DFT results

* gas-phase reaction SiMe3Cl + H2O → SiMe3(OH) + HCl: r2SCAN-D4//PBE0-D3(BJ) (remark: not checked against measurements; the barrier from the reactants' complex may be much higher) one-step barrier height in enthalpy at 298 K with respect to the free reactants 96.9 kJ mol⁻¹
* CCCHCCC(a) → CCHCC(a) + C2(a), IrAl(110), Al/Ir termination: harmonic transition-state theory on rev-vdW-DF2 (remark: this method missed its lab check on barriers) base-10 logarithm of the forward reaction rate constant in s⁻¹ at 200 °C -2.1, base-10 logarithm of the forward reaction rate constant in s⁻¹ at 300 °C 0.5, base-10 logarithm of the forward reaction rate constant in s⁻¹ at 400 °C 2.3, log10(k_rev/s⁻¹) at 300 °C, per site at unit coverages 1.1
* gas-phase reaction Mg(guan)2 → Mg(guan) + guan, guan: N,N'-diisopropyl-2-dimethylamidoguanidinato: ωB97M-V//PBE0-D3(BJ) (remark: not checked against measurements) BDE at 298 K 451.0 kJ mol⁻¹, ΔrG (298 K, 1 bar) 385 kJ mol⁻¹, ΔrG (500 K, 1 bar) 338 kJ mol⁻¹, ΔrG (700 K, 1 bar) 290 kJ mol⁻¹
* Co-for-Mo substitution in a freestanding 2H-phase MoTe2 monolayer: r2SCAN+rVV10 (remark: not checked against measurements) formation enthalpy of the neutral defect with respect to hcp Co and bcc Mo 2.11 eV
* ZrSiO4 (I41/amd), Sn_{Zr} defect: DFT (r2SCAN) distance between Sn and its nearest neighbor O in the 0 charge state 2.10 Å, off-center displacement of Sn (charge state 0) 0.00 Å
* gas-phase reaction AlEt2Cl + H2O → AlEt2(OH) + HCl: ωB97M-V (remark: not checked against measurements; the saddle lies below the separated products; the reactants first form a complex; the barrier from the reactants' complex may be much higher) one-step barrier height in enthalpy at 298 K with respect to the free reactants -1.7 kJ mol⁻¹, single-step activation free energy from separated reactants at 298 K and 1 bar 42 kJ mol⁻¹, single-step activation free energy from separated reactants at 500 K and 1 bar 73 kJ mol⁻¹, single-step activation free energy from separated reactants at 700 K and 1 bar 103 kJ mol⁻¹, entropy of the transition state relative to the separated reactants at 298 K and 1 bar, single step -148 J/(mol K)
* aqueous-phase hydrolysis of the Si–O linkage in Si(OSiH3)(CH3)2-OSiH3, a cluster mimicking a low-dielectric-constant organosilicate, with the assistance of H3PO4, 3 further explicit waters, etchant at 1 mol/L, direct path with no adduct: r2SCAN-D4/SMD//B3LYP-D4 (remark: this method missed its lab check; the change with temperature is unreliable) lg(k/s⁻¹) per bond from Eyring theory at 80 °C and c(etchant) = 1 mol/L -3.6, lg(k/s⁻¹) per bond from Eyring theory at 160 °C and c(etchant) = 1 mol/L -2.4
* isolated S adatom on Ru(0001): r2SCAN+rVV10 (remark: the program warned about an electronic state) shortest interatomic distance to Ru at the top of the lowest hopping barrier 2.26 Å, hTS of the easiest hop (zero at the clean surface's outermost atom) 1.79 Å, net atomic charge from Bader analysis at the saddle of the easiest hop -0.50 e, magnitude of the adatom's Hirshfeld spin moment at the transition state of the lowest-barrier hop 0.00 Bohr magnetons
* hydroxylated (0001) surface of wurtzite ZnO with 5.6 bridging OH groups per nm², reaction MoO2Cl2 → MoO2Cl* + Cl*, 1.08 nm² cell: rev-vdW-DF2//r2SCAN+rVV10 (remark: not checked against measurements; other bonds change too; the polar slab has an unscreened field) energy of the adsorbed products relative to the separated reactants -3.13 eV
* the gas-phase dissociative electron attachment e⁻ + MoMeCl3 → MoCl3⁻ + CH3: r2SCAN-D4//ωB97X-D3(BJ) (remark: not checked against measurements) thermochemical threshold at 0 K -0.01 eV
* freestanding Hf0.5Zr0.5O2 membrane with (101) faces and 8 cation layers, derived from the polar oIII polymorph (Pca2_1), polar axis c, Hf and Zr in alternate planes, at -3% biaxial strain, bare, faces named by its polarization as cut: r2SCAN+rVV10 (remark: not checked against measurements; the film left that phase as it relaxed, and what it became depends on the search) mean bond length in cation plane 1 from the P+ surface 2.077 Å, mean bond length in cation plane 2 from the P+ surface 2.103 Å, mean bond length in cation plane 3 from the P+ surface 2.122 Å, mean bond length in cation plane 4 from the P+ surface 2.112 Å, mean bond length in cation plane 5 from the P+ surface 2.108 Å, mean bond length in cation plane 6 from the P+ surface 2.112 Å
* Si-O bond-breaking step in wet etching of low-k SiCOH (modeled by the Si(CH3)3-OSiH3 cluster) by aqueous H2PO4⁻, 3 further explicit waters, etchant at 1 mol/L, direct path with no adduct: PBE0-D3(BJ)/SMD//B3LYP-D4 (remark: this method missed its lab check) maximum Gibbs energy rise from the reactants or any minimum to a later transition state at 25 °C 119.5 kJ mol⁻¹, lg(k/s⁻¹) per bond from Eyring theory at 25 °C and c(etchant) = 1 mol/L -8.1
* bare Si(100) slab with p(2×2) dimer buckling, surface Si atom (bonded to 4 Si; 1.5 Å below the surface's top heavy atom; one of 8 alike): r2SCAN ΔSCF on r2SCAN+rVV10 geometries Si 2p3/2 BE (vs. E_vac, one-point calibration to experiment) 104.27 eV, Si 2p3/2 CLS relative to the substrate component 0.03 eV, Si 2p3/2 CLS in the initial-state approximation, relative to the substrate peak 0.08 eV, relaxation contribution to the Si 2p3/2 chemical shift with respect to the substrate peak -0.05 eV
* zinc-blende SiGe (F-43m), Hg on Si's site, an ordered alloy, net spin 2 μB at charge 0 and 1 μB at charge -1: hybrid DFT (HSE06) (remark: the spin is unsure) (1−/0) acceptor level above the valence band 0.33 eV, (1−/0) acceptor level below the conduction band 0.76 eV
* thermal ALD of RuSi on Ru/Si-terminated CsCl-type RuSi(110) from RuCp2, then SiCl4, then H2, doses: 10 Pa for 2 s then 100 Pa for 10 s then 100 Pa for 10 s, with 5 s purges: a mean-field microkinetic model on rev-vdW-DF2 (worse than guessing on published processes) (remark: this model missed its lab check; growth from the precursor alone may be false; the model has no sink for the precursor's carbon, so any that stays limits growth; self-limited growth) net per-cycle Ru growth at 400 °C 1.4 atoms/nm², net per-cycle Si growth at 400 °C 1.5 atoms/nm²
* H at the coincidence interface of Mo(110) with Ti-terminated TiN(111), one solute atom per 0.98 nm², matched at 14:13 surface cells, rotated by 0.8°, TiN strained by 0.2% and -2.7%: DFT (r2SCAN) (remark: not checked against measurements; an idealized interface, with no sites tried inside the TiN) free surface segregation energy, bulk Mo interstitial site → Mo fracture surface (negative when surface-bound) -1.39 eV
* the asymmetric 43.2° grain boundary (5 -8 4)/(-10 -2 1) (Σ35) in CsCl-type RhAl: DFT (r2SCAN) ΔV/A 0.44 Å, smallest distance between two Al atoms 2.54 Å, minimum Al-Rh distance 2.37 Å, smallest distance between two Rh atoms 2.71 Å
* wurtzite-structure Al0.67Sc0.33N containing 2.08 at.% calcium and 2.08 at.% hafnium relative to total cations, stress-free, one quasi-random Al30Sc16HfCaN48 cell, single domain: r2SCAN+rVV10 (remark: not checked against measurements) e33 piezoelectric coefficient 2.59 C/m2, e31 piezoelectric coefficient -0.72 C/m2, e15 piezoelectric coefficient -0.25 C/m2, e31,f piezoelectric coefficient of a substrate-clamped film -2.46 C/m2
* gas-phase dissociative electron attachment e⁻ + GeHMe2Cl → GeHMe2 + Cl⁻: r2SCAN-D4//ωB97X-D3(BJ) (remark: not checked against measurements) thermochemical threshold at 0 K 0.76 eV
* 4H-SiC (P63mc), (Cl_{C} + Vac_{C}) complex, 4H polytype, charge +2, spin 1/2, on the quasi-cubic site of C and the quasi-cubic site of C, about C1 symmetry, nucleus: Si with 3 C at 1.87 to 1.90 Å and 1 Si at 2.65 Å, with the most spin: hybrid DFT (HSE06) net spin within the atom's Voronoi cell 0.249 electrons, PAW-sphere s spin population of the atom 0.028 electrons, p-orbital spin population in the atom's PAW sphere 0.095 electrons, d-projected spin magnetization within the atom's PAW sphere 0.006 electrons
* the gas-phase dissociation ZnHBr → ZnH + Br: ωB97M-V//ωB97X-D3(BJ) (remark: not checked against measurements) D_0 4.01 eV
* RuO4/hydroxylated anatase TiO2(001), terminal OH density 4.7 nm⁻², coverage 0.78 per nm², intact: r2SCAN+rVV10 (remark: the real surface's reconstruction is left out) Bader net charge on the adsorbed molecule or its fragments -0.03 e, ΔE_vac on adsorption -0.02 eV
* amorphous ternary oxide containing gallium and zinc in a mole ratio of 1 to 5, O atom (bonded to 1 Ga and 3 Zn; 3.29 Å from the defect) at interstitial H (charge -1; as a hydroxyl; nearest metals Zn at 2.4 Å, Zn at 2.4 Å, Zn at 2.4 Å, Ga at 2.9 Å and Zn at 2.9 Å): DFT (r2SCAN) (remark: such values missed their lab check; a learned potential made the glass; metals trap two of the electrons, and in HSE06 such forms are almost never as stable as charge +1) ¹⁷O QCC (C_Q) -1.97 MHz, ηQ 0.89
* wurtzite AlN alloyed with Lu at 16.7% of the cation sites, (0001) film at +2% biaxial strain, one quasi-random Al40Lu8N48 cell: DFT (r2SCAN) (remark: the same calculation in r2SCAN+rVV10 missed its lab check) εxx^∞ (x ⊥ c) 4.65, electronic contribution-only relative permittivity ε∞,33, 3 ∥ c 4.82
* zincblende ZnO with 4.17% Ca cation substitution, stress-free, one quasi-random Zn46Ca2O48 cell: HSE06 on r2SCAN+rVV10 geometries (remark: not checked against measurements) highest occupied level relative to that of the wurtzite phase, aligned at the anions 0.02 eV, ΔEc relative to wurtzite (anion-aligned) -0.10 eV
* Cl-loss channel forming ZrO⁻ in DEA to gaseous ZrOCl: ωB97M-V//ωB97X-D3(BJ) (remark: not checked against measurements) thermochemical threshold at 0 K 3.69 eV
* reaction BFBr(g) + e⁻ → BF(g) + Br⁻(g): PBE0-D3(BJ)//ωB97X-D3(BJ) (remark: not checked against measurements) thermochemical threshold at 0 K -0.86 eV
* CH2CCHC(CH2)OH adsorbate on a Sc/Si-terminated ScSi(010) slab (bulk axes c < a < b): detailed balance with unit sticking on rev-vdW-DF2 (remark: this method missed its lab check on binding energies) log10 k_des(200 °C) in s⁻¹ -12.9, log10 k_des(300 °C) in s⁻¹ -7.4, log10 k_des(400 °C) in s⁻¹ -3.6
* amorphous In-Ga oxide (In:Ga = 1:5), H atom (nearest O at 0.994 and 2.52 Å; its O has Ga at 1.86 Å (which has 5 O), In at 2.14 Å (5 O)) at interstitial H (charge 0; as a hydroxyl; nearest metals Ga at 2.1 Å, Ga at 2.4 Å, In at 2.7 Å, Ga at 2.7 Å and Ga at 3.3 Å): DFT (r2SCAN) (remark: not checked against measurements; a learned potential made the glass; this form is never the stable one in HSE06) ¹H isotropic hyperfine coupling constant -11.2 MHz, principal ¹H hyperfine coupling constant of least magnitude -30.3 MHz, second-strongest principal hyperfine coupling to the hydrogen-1 nucleus 32.8 MHz, largest-magnitude principal value of the ¹H hyperfine tensor -36.1 MHz
* the gas-phase reaction B(vinyl)Cl2 → BHCl2 + C2H2: r2SCAN-D4//PBE0-D3(BJ) (remark: not checked against measurements) enthalpy of activation, ΔH‡, at T = 298 K for one step 247.3 kJ mol⁻¹
* a-InGaZnO (In:Ga:Zn = 1:1:4), Zn atom (bonded to 4 O; 2.68 Å from the defect) at interstitial H (charge -1; as H on metal; nearest metals Zn at 1.7 Å, Zn at 1.8 Å, Zn at 2.2 Å, Zn at 2.7 Å and Zn at 2.9 Å): LAK on r2SCAN geometries (remark: such values missed their lab check; a learned potential made the glass; usually not the lowest form at this charge) ⁶⁷Zn C_Q 23.2 MHz
* the reaction MoN(CO)3* → MoN(CO)2* + CO* on Mo/N-terminated β-Mo2N(001): optB88-vdW//rev-vdW-DF2 (remark: the same calculation in rev-vdW-DF2 missed its lab check; no saddle, and the path may rise further) activation energy along the proposed path, from the adsorbed reactant 0.47 eV